Relaxed structures from a DFT study of Cu on Ge's site at the 90° Shockley partial in Ge (Fd-3m)

They can include metastable forms and reference structures, such as a clean host or a free molecule. Learned potentials proposed many of the starting structures, and made any amorphous part.

The defect in the dipole's cell (CuGe575, charge +1), relaxed in r2SCAN:
576
Lattice="19.6666 -19.7399 -0.006 21.9507 19.7399 -0.0039 0 0 16.0607" pbc="T T T"
Ge 17.17 -13.563 0.043
Ge 24.096 -13.561 0.04
Ge 19.484 -12.744 0.035
Ge 26.367 -12.697 0.032
Ge 12.452 -10.281 0.031
Ge 19.454 -10.279 -0.007
Ge 14.791 -9.448 -0.004
Ge 10.134 -6.038 0.049
Ge 32.067 6.048 0.04
Ge 34.398 6.953 0.043
Ge 27.418 9.459 -0.006
Ge 29.755 10.296 0.028
Ge 15.822 12.705 0.017
Ge 22.711 12.746 0.033
Ge 18.093 13.568 0.032
Ge 25.024 13.567 0.043
Ge 21.925 -16.856 0.096
Ge 17.267 -16.028 0.082
Ge 7.801 -6.94 0.053
Ge 10.123 -3.515 0.071
Ge 33.145 -3.028 0.104
Ge 5.275 -2.868 0.112
Ge 36.904 2.876 0.088
Ge 9.04 3.027 0.118
Ge 32.048 3.522 0.056
Ge 4.533 3.723 0.101
Ge 17.982 16.024 0.083
Ge 24.916 16.031 0.088
Ge 20.255 16.863 0.088
Ge 39.56 -0.418 0.156
Ge 2.571 0.42 0.194
Ge 37.175 0.405 0.2
Ge 4.928 -0.408 0.266
Ge 32.636 -0.653 0.511
Ge 9.487 0.649 0.552
Ge 30.262 -0.656 1.439
Ge 11.868 0.664 1.495
Ge 16.459 -0.416 1.766
Ge 23.393 -0.407 1.842
Ge 18.823 0.409 1.827
Ge 25.738 0.42 1.791
Ge 29.775 -10.233 1.943
Ge 32.09 -7.111 1.945
Ge 25.225 -6.993 1.945
Ge 20.661 -6.167 1.946
Ge 27.523 -6.19 1.924
Ge 20.779 -3.703 1.906
Ge 27.586 -3.749 1.879
Ge 13.736 -3.628 1.9
Ge 29.898 -3.046 1.865
Ge 16.14 -2.865 1.895
Ge 23.109 -2.863 1.896
Ge 19.111 2.862 1.889
Ge 26.078 2.871 1.897
Ge 12.311 3.045 1.867
Ge 28.476 3.639 1.889
Ge 14.626 3.749 1.881
Ge 21.444 3.702 1.897
Ge 14.682 6.19 1.923
Ge 21.552 6.168 1.942
Ge 16.983 6.993 1.94
Ge 23.881 6.992 1.948
Ge 10.12 7.092 1.943
Ge 20.65 -13.565 2.049
Ge 15.985 -12.747 2.045
Ge 22.946 -12.738 2.041
Ge 15.965 -10.272 2.008
Ge 22.91 -10.28 1.996
Ge 18.294 -9.457 1.996
Ge 11.288 -9.419 2.04
Ge 25.201 -9.441 1.986
Ge 18.332 -6.99 1.955
Ge 11.305 -6.909 2.044
Ge 34.356 -6.25 2.033
Ge 13.665 -6.113 1.959
Ge 28.545 6.127 1.957
Ge 30.901 6.926 2.034
Ge 17 9.441 1.978
Ge 30.92 9.437 2.037
Ge 23.912 9.461 1.993
Ge 12.436 10.216 1.954
Ge 19.292 10.281 1.992
Ge 26.24 10.281 2.005
Ge 19.247 12.741 2.034
Ge 26.214 12.757 2.045
Ge 21.541 13.569 2.044
Ge 18.461 -16.85 2.096
Ge 20.756 -16.025 2.094
Ge 13.661 -13.586 2.058
Ge 6.589 -6.142 2.065
Ge 34.293 -3.816 2.088
Ge 6.507 -3.666 2.106
Ge 36.513 -2.887 2.102
Ge 8.829 -2.766 2.118
Ge 33.364 2.779 2.09
Ge 5.683 2.895 2.119
Ge 35.684 3.678 2.087
Ge 7.908 3.819 2.114
Ge 7.846 6.252 2.051
Ge 21.427 16.03 2.089
Ge 23.721 16.856 2.1
Ge 1.438 -0.42 2.185
Ge 40.695 0.421 2.162
Ge 36.122 -0.436 2.266
Ge 6.044 0.441 2.297
Ge 33.74 0.33 2.424
Ge 8.426 -0.324 2.487
Ge 12.939 -0.313 3.578
Ge 29.265 0.313 3.553
Ge 26.875 -0.417 3.761
Ge 15.342 0.421 3.755
Ge 28.628 -7.029 3.933
Ge 30.943 -6.328 3.932
Ge 24.113 -6.151 3.948
Ge 30.945 -3.924 3.898
Ge 17.287 -3.7 3.911
Ge 24.224 -3.689 3.908
Ge 19.646 -2.877 3.91
Ge 26.54 -2.868 3.882
Ge 12.566 -2.761 3.901
Ge 19.931 -0.422 3.85
Ge 22.277 0.425 3.854
Ge 29.64 2.767 3.886
Ge 15.679 2.868 3.881
Ge 22.571 2.881 3.907
Ge 17.999 3.689 3.902
Ge 24.928 3.706 3.907
Ge 11.26 3.926 3.9
Ge 18.099 6.151 3.944
Ge 11.263 6.328 3.938
Ge 13.581 7.023 3.94
Ge 26.366 -12.695 4.047
Ge 12.453 -10.28 4.046
Ge 19.457 -10.275 4.008
Ge 26.335 -10.259 3.997
Ge 21.768 -9.45 3.998
Ge 14.791 -9.448 4.011
Ge 28.626 -9.449 3.951
Ge 14.825 -6.964 3.971
Ge 21.804 -6.987 3.958
Ge 17.178 -6.167 3.957
Ge 25.034 6.175 3.956
Ge 20.41 6.988 3.955
Ge 27.384 6.98 3.965
Ge 13.582 9.442 3.961
Ge 20.437 9.452 3.996
Ge 27.416 9.465 4.01
Ge 15.872 10.258 3.993
Ge 22.748 10.279 4.006
Ge 29.754 10.298 4.043
Ge 15.836 12.692 4.037
Ge 22.71 12.745 4.048
Ge 21.924 -16.857 4.109
Ge 17.277 -16.021 4.098
Ge 17.176 -13.558 4.058
Ge 24.097 -13.561 4.055
Ge 19.488 -12.739 4.05
Ge 7.801 -6.938 4.068
Ge 10.134 -6.037 4.064
Ge 10.123 -3.515 4.087
Ge 33.167 -3.024 4.107
Ge 5.272 -2.868 4.125
Ge 36.92 2.879 4.106
Ge 9.039 3.026 4.134
Ge 32.079 3.527 4.065
Ge 4.531 3.723 4.115
Ge 32.072 6.051 4.052
Ge 34.403 6.955 4.057
Ge 18.102 13.565 4.05
Ge 25.022 13.567 4.057
Ge 18 16.021 4.101
Ge 24.914 16.032 4.102
Ge 20.269 16.863 4.108
Ge 39.606 -0.414 4.19
Ge 2.563 0.419 4.202
Ge 37.252 0.417 4.243
Ge 4.923 -0.408 4.276
Ge 32.711 -0.642 4.514
Ge 9.485 0.648 4.567
Ge 30.343 -0.658 5.477
Ge 11.865 0.663 5.509
Ge 16.464 -0.416 5.791
Ge 25.767 0.422 5.796
Ge 27.529 -6.186 5.937
Ge 20.783 -3.7 5.922
Ge 27.594 -3.744 5.897
Ge 13.737 -3.628 5.918
Ge 29.906 -3.036 5.885
Ge 16.142 -2.865 5.915
Ge 23.115 -2.86 5.913
Ge 23.411 -0.405 5.851
Ge 18.829 0.409 5.86
Ge 19.11 2.863 5.911
Ge 26.084 2.875 5.908
Ge 12.311 3.044 5.882
Ge 28.482 3.646 5.904
Ge 14.626 3.748 5.898
Ge 21.443 3.701 5.923
Ge 14.683 6.187 5.942
Ge 15.968 -10.27 6.023
Ge 22.913 -10.276 6.01
Ge 29.774 -10.229 5.956
Ge 18.297 -9.454 6.011
Ge 25.204 -9.436 6
Ge 32.084 -7.09 5.951
Ge 18.335 -6.988 5.97
Ge 25.229 -6.988 5.96
Ge 34.359 -6.254 6.043
Ge 20.665 -6.164 5.961
Ge 13.666 -6.112 5.975
Ge 28.546 6.131 5.966
Ge 21.551 6.167 5.962
Ge 30.904 6.929 6.047
Ge 16.985 6.99 5.957
Ge 23.88 6.992 5.971
Ge 10.119 7.096 5.957
Ge 17.004 9.436 5.996
Ge 23.912 9.462 6.012
Ge 12.431 10.233 5.963
Ge 19.294 10.28 6.009
Ge 26.239 10.283 6.022
Ge 18.47 -16.847 6.113
Ge 20.763 -16.021 6.109
Ge 13.665 -13.583 6.073
Ge 20.655 -13.561 6.064
Ge 15.99 -12.744 6.06
Ge 22.949 -12.734 6.056
Ge 11.289 -9.417 6.054
Ge 11.306 -6.907 6.059
Ge 6.587 -6.14 6.08
Ge 34.3 -3.823 6.097
Ge 6.505 -3.664 6.12
Ge 36.518 -2.888 6.11
Ge 8.827 -2.766 6.133
Ge 33.376 2.781 6.109
Ge 5.681 2.895 6.134
Ge 35.694 3.682 6.101
Ge 7.906 3.821 6.129
Ge 7.846 6.253 6.066
Ge 30.921 9.438 6.05
Ge 19.252 12.739 6.052
Ge 26.213 12.759 6.061
Ge 21.545 13.568 6.062
Ge 21.433 16.028 6.109
Ge 23.726 16.856 6.12
Ge 1.458 -0.418 6.209
Ge 40.727 0.427 6.191
Ge 36.153 -0.433 6.276
Ge 6.037 0.441 6.31
Ge 33.777 0.335 6.442
Ge 8.422 -0.324 6.501
Ge 12.933 -0.313 7.592
Ge 29.295 0.338 7.554
Ge 26.909 -0.413 7.77
Ge 15.332 0.421 7.769
Ge 28.631 -7.024 7.949
Ge 30.945 -6.316 7.948
Ge 30.956 -3.911 7.922
Ge 17.296 -3.696 7.928
Ge 24.234 -3.683 7.923
Ge 19.66 -2.875 7.93
Ge 26.553 -2.862 7.901
Ge 12.563 -2.761 7.916
Ge 19.966 -0.421 7.876
Ge 22.335 0.419 7.889
Ge 29.655 2.785 7.901
Ge 15.677 2.867 7.896
Ge 22.585 2.879 7.928
Ge 17.995 3.692 7.921
Ge 24.945 3.695 7.932
Ge 11.258 3.929 7.914
Ge 19.46 -10.272 8.023
Ge 26.337 -10.255 8.012
Ge 14.795 -9.444 8.026
Ge 21.772 -9.447 8.013
Ge 28.628 -9.445 7.965
Ge 14.829 -6.96 7.987
Ge 21.809 -6.983 7.973
Ge 17.184 -6.163 7.973
Ge 24.119 -6.146 7.963
Ge 18.098 6.153 7.962
Ge 25.041 6.168 7.976
Ge 11.261 6.331 7.952
Ge 13.577 7.033 7.953
Ge 20.408 6.99 7.973
Ge 27.389 6.976 7.981
Ge 13.576 9.455 7.973
Ge 20.438 9.454 8.013
Ge 27.417 9.463 8.025
Ge 15.871 10.257 8.006
Ge 22.748 10.281 8.024
Ge 21.926 -16.855 8.127
Ge 17.282 -16.019 8.113
Ge 17.179 -13.556 8.073
Ge 24.098 -13.559 8.07
Ge 19.491 -12.737 8.065
Ge 26.367 -12.691 8.061
Ge 12.456 -10.275 8.06
Ge 7.8 -6.937 8.081
Ge 10.133 -6.036 8.078
Ge 10.121 -3.514 8.101
Ge 33.184 -3.023 8.113
Ge 5.274 -2.867 8.143
Ge 36.927 2.881 8.122
Ge 9.038 3.028 8.148
Ge 32.091 3.539 8.08
Ge 4.533 3.725 8.131
Ge 32.077 6.06 8.065
Ge 34.409 6.961 8.071
Ge 29.755 10.3 8.056
Ge 15.834 12.69 8.051
Ge 22.711 12.747 8.066
Ge 18.1 13.564 8.065
Ge 25.023 13.568 8.076
Ge 17.994 16.02 8.116
Ge 24.916 16.032 8.121
Ge 20.266 16.863 8.123
Ge 39.615 -0.413 8.206
Ge 2.57 0.421 8.227
Ge 4.927 -0.407 8.297
Ge 37.263 0.419 8.26
Ge 32.733 -0.641 8.504
Ge 9.482 0.649 8.581
Ge 30.379 -0.636 9.47
Ge 11.862 0.664 9.524
Ge 16.459 -0.416 9.799
Ge 20.801 -3.696 9.942
Ge 27.608 -3.735 9.917
Ge 13.736 -3.626 9.931
Ge 29.919 -3.017 9.913
Ge 16.14 -2.864 9.927
Ge 23.143 -2.857 9.939
Ge 23.491 -0.408 9.894
Ge 18.822 0.41 9.864
Ge 25.896 0.405 9.866
Ge 19.111 2.864 9.923
Ge 26.11 2.869 9.937
Ge 12.309 3.045 9.896
Ge 28.5 3.645 9.928
Ge 21.445 3.704 9.936
Ge 14.623 3.75 9.911
Ge 15.972 -10.265 10.038
Ge 22.914 -10.274 10.026
Ge 29.772 -10.224 9.971
Ge 18.301 -9.451 10.026
Ge 25.206 -9.433 10.015
Ge 32.075 -7.08 9.973
Ge 18.342 -6.984 9.986
Ge 25.234 -6.983 9.976
Ge 20.674 -6.16 9.978
Ge 27.534 -6.179 9.952
Ge 13.666 -6.111 9.989
Ge 28.555 6.134 9.985
Ge 14.682 6.191 9.953
Ge 21.552 6.169 9.976
Ge 16.983 6.994 9.973
Ge 23.882 6.993 9.985
Ge 10.119 7.099 9.972
Ge 17.001 9.441 10.013
Ge 23.913 9.462 10.026
Ge 12.427 10.24 9.98
Ge 19.292 10.282 10.024
Ge 26.241 10.281 10.038
Ge 18.465 -16.848 10.132
Ge 20.76 -16.021 10.127
Ge 13.669 -13.577 10.088
Ge 20.654 -13.561 10.08
Ge 15.993 -12.739 10.074
Ge 22.949 -12.734 10.071
Ge 11.292 -9.413 10.069
Ge 11.306 -6.905 10.073
Ge 34.356 -6.259 10.056
Ge 6.589 -6.141 10.096
Ge 34.289 -3.833 10.112
Ge 6.507 -3.665 10.137
Ge 36.508 -2.894 10.126
Ge 8.828 -2.766 10.149
Ge 33.386 2.789 10.121
Ge 5.682 2.896 10.149
Ge 35.7 3.688 10.114
Ge 7.907 3.823 10.144
Ge 7.846 6.256 10.081
Ge 30.91 6.939 10.06
Ge 30.922 9.445 10.063
Ge 19.249 12.741 10.068
Ge 26.215 12.757 10.078
Ge 21.543 13.57 10.078
Ge 21.429 16.03 10.125
Ge 23.724 16.857 10.136
Ge 1.451 -0.417 10.23
Ge 40.715 0.425 10.216
Ge 36.156 -0.44 10.284
Ge 6.043 0.442 10.329
Ge 33.784 0.342 10.447
Ge 8.425 -0.324 10.518
Ge 12.933 -0.312 11.606
Ge 29.633 0.351 11.663
Ge 15.334 0.422 11.781
Ge 17.293 -3.696 11.939
Ge 24.264 -3.682 11.949
Ge 19.654 -2.875 11.938
Ge 26.602 -2.874 11.949
Ge 12.564 -2.761 11.931
Ge 19.95 -0.421 11.873
Ge 27.105 -0.444 11.85
Ge 22.309 0.421 11.875
Ge 29.718 2.825 11.923
Ge 15.676 2.869 11.909
Ge 22.585 2.879 11.937
Ge 17.995 3.692 11.933
Ge 24.946 3.699 11.943
Ge 11.258 3.929 11.93
Ge 19.46 -10.273 12.039
Ge 26.334 -10.254 12.028
Ge 14.798 -9.439 12.041
Ge 21.773 -9.447 12.029
Ge 28.624 -9.444 11.982
Ge 14.83 -6.957 12.001
Ge 21.815 -6.982 11.99
Ge 28.624 -7.021 11.969
Ge 30.928 -6.299 11.969
Ge 17.183 -6.163 11.987
Ge 24.128 -6.145 11.984
Ge 30.907 -3.887 11.987
Ge 18.098 6.153 11.975
Ge 25.041 6.169 11.987
Ge 11.261 6.332 11.966
Ge 13.578 7.03 11.965
Ge 20.408 6.991 11.986
Ge 27.392 6.97 12
Ge 13.577 9.451 11.983
Ge 20.437 9.455 12.027
Ge 27.42 9.459 12.041
Ge 15.868 10.263 12.025
Ge 22.749 10.281 12.037
Ge 21.926 -16.855 12.143
Ge 17.272 -16.023 12.131
Ge 17.174 -13.559 12.089
Ge 24.097 -13.559 12.085
Ge 19.488 -12.738 12.081
Ge 26.367 -12.692 12.077
Ge 12.461 -10.265 12.075
Ge 7.801 -6.939 12.098
Ge 10.134 -6.037 12.094
Ge 10.123 -3.515 12.117
Ge 33.142 -3.015 12.104
Ge 36.911 2.877 12.142
Ge 32.118 3.587 12.09
Ge 4.534 3.724 12.147
Ge 32.092 6.091 12.078
Ge 34.418 6.977 12.086
Ge 29.756 10.297 12.073
Ge 15.826 12.699 12.073
Ge 22.711 12.747 12.079
Ge 18.095 13.565 12.08
Ge 25.024 13.567 12.09
Ge 17.987 16.02 12.131
Ge 24.916 16.032 12.135
Ge 20.26 16.863 12.141
Ge 5.274 -2.868 12.158
Ge 39.591 -0.416 12.231
Ge 2.571 0.421 12.243
Ge 9.038 3.028 12.163
Ge 4.928 -0.407 12.313
Ge 37.223 0.412 12.289
Ge 32.544 -0.642 12.378
Ge 9.485 0.65 12.597
Ge 11.865 0.665 13.539
Cu 30.462 -0.593 13.644
Ge 16.459 -0.415 13.811
Ge 25.822 0.396 13.814
Ge 20.789 -3.7 13.948
Ge 13.736 -3.627 13.946
Ge 16.14 -2.864 13.94
Ge 23.125 -2.862 13.941
Ge 23.443 -0.41 13.864
Ge 18.823 0.409 13.873
Ge 19.111 2.863 13.936
Ge 26.111 2.856 13.933
Ge 12.31 3.046 13.911
Ge 21.444 3.702 13.945
Ge 14.625 3.75 13.925
Ge 22.915 -10.274 14.042
Ge 29.771 -10.228 13.985
Ge 18.295 -9.457 14.041
Ge 25.208 -9.433 14.033
Ge 32.071 -7.094 13.976
Ge 18.336 -6.989 13.999
Ge 25.24 -6.982 13.997
Ge 20.666 -6.166 13.99
Ge 27.541 -6.174 13.982
Ge 13.666 -6.112 14.004
Ge 27.686 -3.729 13.963
Ge 29.962 -2.886 14.001
Ge 28.512 3.626 13.95
Ge 28.556 6.118 14.001
Ge 14.682 6.191 13.968
Ge 21.552 6.168 13.988
Ge 16.983 6.994 13.988
Ge 23.882 6.993 13.997
Ge 10.118 7.096 13.987
Ge 17 9.441 14.027
Ge 23.913 9.462 14.04
Ge 12.429 10.23 13.989
Ge 19.291 10.283 14.039
Ge 18.464 -16.848 14.146
Ge 20.76 -16.022 14.141
Ge 13.655 -13.589 14.105
Ge 20.653 -13.561 14.095
Ge 15.982 -12.75 14.091
Ge 22.95 -12.734 14.087
Ge 15.965 -10.273 14.054
Ge 11.29 -9.415 14.086
Ge 11.306 -6.907 14.089
Ge 34.337 -6.234 14.07
Ge 6.589 -6.142 14.111
Ge 34.261 -3.797 14.123
Ge 36.492 -2.892 14.136
Ge 33.337 2.783 14.142
Ge 35.669 3.67 14.134
Ge 7.845 6.254 14.096
Ge 30.908 6.93 14.081
Ge 30.922 9.439 14.082
Ge 26.241 10.28 14.052
Ge 19.248 12.742 14.082
Ge 26.215 12.757 14.092
Ge 21.543 13.568 14.092
Ge 21.428 16.028 14.139
Ge 23.723 16.856 14.15
Ge 6.508 -3.665 14.152
Ge 8.829 -2.766 14.164
Ge 1.451 -0.418 14.242
Ge 40.714 0.425 14.227
Ge 5.683 2.896 14.165
Ge 7.908 3.821 14.16
Ge 36.022 -0.455 14.272
Ge 6.044 0.442 14.344
Ge 33.556 0.305 14.423
Ge 8.426 -0.323 14.534
Ge 29.23 0.24 15.497
Ge 12.935 -0.313 15.621
Ge 26.864 -0.418 15.845
Ge 15.335 0.422 15.795
Ge 30.938 -3.964 15.95
Ge 26.533 -2.871 15.924
Ge 12.564 -2.761 15.946
Ge 19.949 -0.421 15.884
Ge 22.307 0.42 15.881
Ge 15.677 2.868 15.924
Ge 22.584 2.878 15.946
Ge 17.996 3.691 15.947
Ge 24.946 3.696 15.942
Ge 11.26 3.928 15.945
Ge 26.334 -10.26 16.044
Ge 21.765 -9.454 16.044
Ge 28.626 -9.457 16
Ge 14.826 -6.963 16.016
Ge 21.8 -6.992 16.004
Ge 28.63 -7.037 15.986
Ge 30.948 -6.359 15.995
Ge 17.179 -6.166 16.002
Ge 24.108 -6.155 15.995
Ge 17.291 -3.698 15.954
Ge 24.224 -3.696 15.956
Ge 19.653 -2.877 15.951
Ge 29.625 2.703 15.958
Ge 18.098 6.152 15.989
Ge 25.041 6.167 15.997
Ge 11.262 6.331 15.982
Ge 13.579 7.029 15.981
Ge 20.408 6.99 15.999
Ge 27.391 6.971 16.01
Ge 13.576 9.45 15.999
Ge 20.437 9.454 16.041
Ge 15.866 10.267 16.036
Ge 22.748 10.28 16.051
